Simulation summary

We ran DFT-r2SCAN on a neutral Ge interstitial in Sn3Ge3Si4 in Cm (30-atom cell) and found that its largest displacement of a host atom is 0.375 Å.
When a neutral O interstitial in FePt2Ni5 in Cmmm (32-atom cell) is calculated with DFT-r2SCAN, the largest displacement of a host atom is 0.175 Å.
When a neutral C interstitial in SrZnSi in P63/mmc (24-atom cell) is calculated with DFT-r2SCAN, the largest displacement of a host atom is 0.440 Å.
We ran DFT-HSE06 on a neutral O interstitial in NaHCN2 in Pbcm (40-atom cell) and found that its largest displacement of a host atom is 1.404 Å.
We ran DFT-PBEsol on a neutral H interstitial in CsNbP2O8 in C2/m (36-atom cell) and found that its largest displacement of a host atom is 0.331 Å.
When a neutral Tl interstitial in Li2TlBiCl6 in R-3 (30-atom cell) is calculated with DFT-HSE06, the largest displacement of a host atom is 0.586 Å.
We ran DFT-r2SCAN on a neutral native nitrogen interstitial (N<sub>i</sub>) in Sr<sub>3</sub>MnN<sub>3</sub> in Cmcm, No. 63 (28-atom cell) and found that its largest displacement of a host atom is 0.437 Å.
We ran DFT-r2SCAN on a neutral silver vacancy (V<sub>Ag</sub>) in Ba<sub>2</sub>AgCu in P-1, No. 2 (32-atom cell) and found that its largest displacement of a host atom is 0.284 Å.
When neutral interstitial oxygen (O<sub>i</sub>) in Ba<sub>8</sub>RhPt<sub>3</sub> in R-3m, No. 166 (24-atom cell) is calculated with DFT-r2SCAN, the largest displacement of a host atom is 0.534 Å.
When neutral interstitial oxygen (O<sub>i</sub>) in CrRh<sub>7</sub> in Fm-3m, No. 225 (32-atom cell) is calculated with DFT-r2SCAN, the largest displacement of a host atom is 0.412 Å.
We ran DFT-r2SCAN on neutral interstitial hydrogen (H<sub>i</sub>) in KTlCl<sub>2</sub> in R-3m, No. 166 (28-atom cell) and found that its largest displacement of a host atom is 0.138 Å.
We ran DFT-r2SCAN on neutral interstitial carbon (C<sub>i</sub>) in Sc<sub>2</sub>HfN<sub>3</sub> in P-3m1, No. 164 (24-atom cell) and found that its largest displacement of a host atom is 0.639 Å.